Q: What does DFT (r2SCAN) give for a (0001)-oriented NbMo3 surface (space group R-3m) (5.5 Å film)?
A: The vacuum work function is 3.81 eV.